Computed values

1. PbSi6C3Ge4 (No. 160): GFN1-xTB (tight binding) atomic volume 19 Å^3/atom
2. ordered MgP0.5Sb1.5 (No. 36): PBEsol (remark: doubtful: the gap is so narrow that the bands may be crossed or inverted) computed lowest direct band-gap energy E_dir 0.293 eV
3. Ba2Au4Sn2SeS5Te2 (No. 1): HSE06 computed band gap Eg 1.4 eV
4. ordered Mg0.5Zn0.5Se (No. 187): PET-MAD-S 1.6+D3(BJ) (machine-learned potential) elastic stiffness coefficient c44 28.98 GPa, VRH Poisson's ratio 0.343, longitudinal acoustic velocity (polycrystalline average) 4.389 km/s, shear sound speed (polycrystalline) 2.145 km/s, Debye temperature (elastic) 252.4 K
5. CoC4N2H4I2 (No. 65): rVV10 (remark: without LO-TO splitting) highest optical phonon frequency at Γ 3170 cm-1
6. CsRbNaYCl6 (No. 216): PET-OMAD-S (machine-learned potential) E_f -2.2 eV per atom
7. La2Te2S (R-3m), +3% biaxial strain in the (0001) plane: r2SCAN+D4 electron band mass 0.78 m0
8. ordered Zn0.4Hg0.6Te (No. 119): PBEsol (remark: without LO-TO splitting) highest optical phonon frequency at Γ 179 cm-1
9. sigma-phase Ta2Al, uniaxial strain ∥ [100]: +1%: r²SCAN c lattice constant 5.182 angstrom, D_calc 12.60 g cm⁻³, mean nearest-neighbour distance 2.658 angstrom, shortest Al nearest-neighbour distance 2.678 angstrom, distance from aluminum to the furthest atom in its first coordination sphere 3.067 angstrom, mean transverse normal strain -0.235 % [lab value: unstrained Ta2Al (Nb2Al type, P42/mnm): a = 9.828, c = 5.232 Å; unstrained Ta2Al (P42/mnm): density = 12.774 g/cm³ (X-ray)]
10. Cs4ZnCdSb2H2 (No. 6), uniaxial strain ∥ [001]: +1%: PBEsol strain-induced change in total energy 0.102 meV per atom, σ_uniaxial (tensile > 0) 0.117 GPa
11. B7Bi3As2Sb2 (No. 160): TASK electron band mass 0.17 m0
12. La3Rh4Si4 (Immm): PET-OMAD-S (machine-learned potential) atomic volume 19 Å^3/atom